1. CsAgBr2Cl in I4/mmm, neutral Br_Cl defect, 30-atom supercell, referenced to the pure elements: SCAN (remark: doubtful: it includes the strain energy of another functional's geometry) formation energy 0.2 eV
2. Ti3W5 in C2/m, neutral C interstitial, 24-atom cell: r2SCAN largest shift of a host atom 0.253 Å